[rev-vdW-DF2 with HSE06 band edges] rhombohedral GeTe, Ge-site Sb (Sb_Ge), atoms exchanged with reservoirs of the pure elements (remark: not checked against measurements): E_form (EF at midgap) = 0.57 eV, equilibrium charge state for a mid-gap Fermi level = 1 e
[HSE06] B-Ta2O5 (C2/c), Si on Ta's site, with the pure elements as reservoirs (remark: a hybrid suits this metal reservoir poorly; not checked against measurements): E_form (EF at midgap) = 3.34 eV, equilibrium charge state for a mid-gap Fermi level = -1 e, formation energy at the VBM for charge state +3 = -0.94 eV, formation energy at the VBM for charge state -1 = 5.72 eV
[r2SCAN with HSE06 band edges] ZnSe, Zn-site As (As_Zn), atoms exchanged with reservoirs of the pure elements (remark: not checked against measurements): E_form (EF at midgap) = 2.99 eV, equilibrium charge state for a mid-gap Fermi level = 1 e
[rev-vdW-DF2 with HSE06 band edges] 2H-WSe2, Se-site Sb (Sb_Se), atoms exchanged with reservoirs of the pure elements (remark: not checked against measurements): E_form (EF at midgap) = 1.77 eV, equilibrium charge state for a mid-gap Fermi level = -1 e
[r2SCAN with HSE06 band edges] bixbyite Dy2O3, Dy-site Ca (Ca_Dy), Wyckoff site 8a, coordination number 6 with O ligands, mean distance 2.28 Å, each chemical potential equal to the energy per atom of the pure element (remark: the guest's 4f shell is frozen; not checked against measurements): E_form (EF at midgap) = 2.37 eV, equilibrium charge state for a mid-gap Fermi level = -1 e
[r2SCAN with HSE06 band edges] zincblende GeSi (F-43m), Si-site Ni (Ni_Si), atoms exchanged with reservoirs of the pure elements (remark: not checked against measurements): E_form (EF at midgap) = 1.62 eV, equilibrium charge state for a mid-gap Fermi level = 0.00 e
[HSE06] As2Se3 (C2/m), As-site Sn (Sn_As), Wyckoff position 4i, 6-fold coordinated by Se at 2.68 Å on average, Δμi = 0 for all elements (elemental references) (remark: not checked against measurements): E_form (EF at midgap) = -0.63 eV, equilibrium charge state for a mid-gap Fermi level = 1 e, formation energy at the VBM for charge state +1 = -1.14 eV, formation energy at the VBM for charge state -1 = 0.52 eV
[HSE06] rhombohedral MoS2, Mo-site W (W_Mo), atoms exchanged with reservoirs of the pure elements (remark: a hybrid suits this metal reservoir poorly; not checked against measurements): E_form (EF at midgap) = 0.16 eV, equilibrium charge state for a mid-gap Fermi level = 0.00 e, formation energy at the VBM for charge state 0 = 0.16 eV
[r2SCAN with HSE06 band edges] monoclinic ZrO2, Zr-site Bi (Bi_Zr), atoms exchanged with reservoirs of the pure elements (remark: not checked against measurements): E_form (EF at midgap) = 8.30 eV, equilibrium charge state for a mid-gap Fermi level = -1 e
[r2SCAN with HSE06 band edges] GaAl7N8 (Cm), Al-site In (In_Al), ordered compound, not a random alloy, Wyckoff site 2a, 4 × N at d_avg = 1.90 Å, Δμi = 0 for every element i (relative to the pure element) (remark: not checked against measurements): E_form (EF at midgap) = 3.64 eV, equilibrium charge state for a mid-gap Fermi level = 0.00 e
[rev-vdW-DF2 with HSE06 band edges] cubic SrTiO3, Sr-site Mo (Mo_Sr), atoms exchanged with reservoirs of the pure elements (remark: not checked against measurements): E_form (EF at midgap) = 2.64 eV, equilibrium charge state for a mid-gap Fermi level = 4 e
[HSE06] zinc-blende AlP (F-43m), interstitial Zn, with the pure elements as reservoirs (remark: a lower state may be missing; not checked against measurements): E_form (EF at midgap) = 1.84 eV, equilibrium charge state for a mid-gap Fermi level = 2 e, formation energy at the VBM for charge state +2 = -0.45 eV, formation energy at the VBM for charge state +1 = 1.24 eV, formation energy at the VBM for charge state 0 = 3.08 eV
[r2SCAN with HSE06 band edges] cubic Sc2O3 (Ia-3), interstitial Cr atom (Cr_i), atoms exchanged with reservoirs of the pure elements (remark: a lower state may be missing; an unsure finite-size correction; not checked against measurements): E_form (EF at midgap) = 1.65 eV, equilibrium charge state for a mid-gap Fermi level = 3 e
[HSE06] Ge, substitutional Ba (Ba_Ge), atoms exchanged with reservoirs of the pure elements (remark: an unsure finite-size correction; not converged with the cell's size; not checked against measurements): E_form (EF at midgap) = 2.54 eV, equilibrium charge state for a mid-gap Fermi level = -1 e, formation energy at the VBM for charge state 0 = 2.55 eV, formation energy at the VBM for charge state -1 = 2.92 eV, formation energy at the VBM for charge state -2 = 3.44 eV
[HSE06] GaP, P-site As (As_P), atoms exchanged with reservoirs of the pure elements (remark: not checked against measurements): E_form (EF at midgap) = 0.21 eV, equilibrium charge state for a mid-gap Fermi level = 0.00 e, formation energy at the VBM for charge state 0 = 0.21 eV
[HSE06] zinc-blende GaAs (F-43m), interstitial Ta, with the pure elements as reservoirs (remark: a lower state may be missing; a hybrid suits this metal reservoir poorly; not checked against measurements): E_form (EF at midgap) = 3.75 eV, equilibrium charge state for a mid-gap Fermi level = 2 e, formation energy at the VBM for charge state +2 = 2.39 eV, formation energy at the VBM for charge state +1 = 3.29 eV, formation energy at the VBM for charge state 0 = 4.57 eV
[r2SCAN+rVV10 with HSE06 band edges] 2H-WS2 (P63/mmc), O on S's site, with the pure elements as reservoirs (remark: not checked against measurements): E_form (EF at midgap) = -1.37 eV, equilibrium charge state for a mid-gap Fermi level = 0.00 e
[HSE06] β-Si3N4, interstitial Ar atom (Ar_i), atoms exchanged with reservoirs of the pure elements (remark: a lower state may be missing; not checked against measurements): E_form (EF at midgap) = 3.66 eV, equilibrium charge state for a mid-gap Fermi level = 0.00 e, formation energy at the VBM for charge state 0 = 3.66 eV
[HSE06] cristobalite-like GeSe2 (I-42d), O on Se's site, with the pure elements as reservoirs (remark: not checked against measurements): E_form (EF at midgap) = -1.62 eV, equilibrium charge state for a mid-gap Fermi level = 0.00 e, formation energy at the VBM for charge state 0 = -1.62 eV, formation energy at the VBM for charge state -2 = 2.94 eV
[HSE06] GaN, Ga-site Ti (Ti_Ga), atoms exchanged with reservoirs of the pure elements (remark: a hybrid suits this metal reservoir poorly; not checked against measurements): E_form (EF at midgap) = -2.22 eV, equilibrium charge state for a mid-gap Fermi level = 1 e, formation energy at the VBM for charge state +1 = -3.82 eV, formation energy at the VBM for charge state 0 = -0.83 eV
[rev-vdW-DF2 with HSE06 band edges] ferroelectric LiTaO3, Li-site Na (Na_Li), atoms exchanged with reservoirs of the pure elements (remark: not checked against measurements): E_form (EF at midgap) = 0.91 eV, equilibrium charge state for a mid-gap Fermi level = 0.00 e
[HSE06] alpha-GeSe (Pnma), Ge-site Zr (Zr_Ge), atoms exchanged with reservoirs of the pure elements (remark: a hybrid suits this metal reservoir poorly; not checked against measurements): E_form (EF at midgap) = -1.55 eV, equilibrium charge state for a mid-gap Fermi level = 1 e, formation energy at the VBM for charge state +2 = -2.82 eV, formation energy at the VBM for charge state +1 = -2.24 eV, formation energy at the VBM for charge state 0 = -0.99 eV
[rev-vdW-DF2 with HSE06 band edges] InAl7N8 (Cm), Ir on Al's site, an ordered alloy, on the 4b site with 4 N neighbours at a mean 1.90 Å, with the pure elements as reservoirs (remark: not checked against measurements): E_form (EF at midgap) = 7.42 eV, equilibrium charge state for a mid-gap Fermi level = 1 e
[r2SCAN with HSE06 band edges] ZnO, Zn-site Sr (Sr_Zn), atoms exchanged with reservoirs of the pure elements (remark: not converged with the cell's size; not checked against measurements): E_form (EF at midgap) = -1.74 eV, equilibrium charge state for a mid-gap Fermi level = 0.00 e
[r2SCAN with HSE06 band edges] YAl3N4 (Cm), Sn on Y's site, an ordered alloy, with the pure elements as reservoirs (remark: not checked against measurements): E_form (EF at midgap) = 2.10 eV, equilibrium charge state for a mid-gap Fermi level = 1 e
[HSE06] low quartz (SiO2), interstitial As atom (As_i), atoms exchanged with reservoirs of the pure elements (remark: a lower state may be missing; not checked against measurements): E_form (EF at midgap) = 5.29 eV, equilibrium charge state for a mid-gap Fermi level = 0.00 e, formation energy at the VBM for charge state +3 = -2.13 eV, formation energy at the VBM for charge state +2 = -0.85 eV, formation energy at the VBM for charge state +1 = 2.17 eV, formation energy at the VBM for charge state 0 = 5.29 eV
[rev-vdW-DF2 with HSE06 band edges] HfZrO4 (Cmmm), interstitial Cu atom (Cu_i), atoms exchanged with reservoirs of the pure elements (remark: a lower state may be missing; not checked against measurements): E_form (EF at midgap) = 1.80 eV, equilibrium charge state for a mid-gap Fermi level = 1 e
[HSE06] ferroelectric orthorhombic HfO2, Hf-site Sc (Sc_Hf), atoms exchanged with reservoirs of the pure elements (remark: a hybrid suits this metal reservoir poorly; not checked against measurements): E_form (EF at midgap) = 0.58 eV, equilibrium charge state for a mid-gap Fermi level = -1 e, formation energy at the VBM for charge state +1 = 1.62 eV, formation energy at the VBM for charge state -1 = 3.62 eV
[HSE06] tetragonal PbTiO3, interstitial F atom (F_i), atoms exchanged with reservoirs of the pure elements (remark: a lower state may be missing; not checked against measurements): E_form (EF at midgap) = -0.75 eV, equilibrium charge state for a mid-gap Fermi level = -1 e, formation energy at the VBM for charge state -1 = 0.82 eV
[r2SCAN with HSE06 band edges] CuAu-ordered GaAlAs2 (P-4m2), Al-site Y (Y_Al), ordered alloy, chemical potentials referenced to the elemental phases (remark: not checked against measurements): E_form (EF at midgap) = -0.13 eV, equilibrium charge state for a mid-gap Fermi level = 0.00 e
[rev-vdW-DF2 with HSE06 band edges] beta-MoSi2 (P6222), interstitial Li, with the pure elements as reservoirs (remark: an unsure finite-size correction; a lower state may be missing; not checked against measurements): E_form (EF at midgap) = 4.32 eV, equilibrium charge state for a mid-gap Fermi level = 1 e
[r2SCAN with HSE06 band edges] beta-Ga2O3 (C2/m), Au on Ga's site, on the 4i site with 6 O neighbours at a mean 2.00 Å, with the pure elements as reservoirs (remark: not checked against measurements): E_form (EF at midgap) = 6.55 eV, equilibrium charge state for a mid-gap Fermi level = 1 e